According to r²SCAN, B diffusion along the coincidence interface of Rh(111) with Ti(0001) (matched at 16:13 surface cells, rotated by 13.9°, Ti strained by 1.6% and 1.6%) (remark: this method missed its lab check; an idealized interface) has an E(B_i) − E(most stable B state there) of 0.00 eV.